crystal & symmetry & case & theory & result & measured \\
\hline
Sr$_5$Ru$_3$ & I4/mcm, No. 140 & - & DFT-r2SCAN & maximum magnetic moment on an individual atom 1.16 Bohr magnetons; volume magnetization μ$_{0M}$ 0.17 T; magnitude of the spin polarization at the Fermi level 71 % & - \\
Mn$_3$IrAl$_2$ & Amm2, No. 38 & - & DFT-r2SCAN & formation energy per atom -0.4 eV atom⁻¹ & - \\
ZrMn$_4$Si$_2$ & P4$_2$/mnm, No. 136 & - & DFT-r2SCAN & formation energy per atom -0.5 eV atom⁻¹ & - \\
Ir$_3$Si$_4$ & Pnma, No. 62 & - & DFT-r2SCAN & ρ 11.27 g/cc; cohesion energy 6.43 eV atom⁻¹; electronic density of states at the Fermi level N(E$_F$) 0.11 per eV per atom & density 11.36 g/cm³ (Rh3Si4 type, powder, X-ray density) \\
La$_5$Mn$_3$N$_8$ & Cmcm, No. 63 & - & DFT-r2SCAN & maximum magnetic moment on an individual atom 2.95 Bohr magnetons; volume magnetization μ$_{0M}$ 0.00 T; ferromagnetic stabilization energy relative to the lowest competing magnetic order -169 meV per magnetic atom & - \\
Fe$_5$Co$_4$Sn & R-3m, No. 166 & (0001) surface & DFT-r2SCAN & surface energy per unit area 1.8 J/m2 & - \\
YNiO(BO$_3$) & Pnma, No. 62 & - & r2SCAN+U & ρ 4.72 g/cc; energy relative to competing phases 113 meV per atom & - \\
Sr$_2$Mn$_3$ZnGe$_4$ & P-4m2, No. 115 & - & DFT-r2SCAN & volume 20 Å³/atom & - \\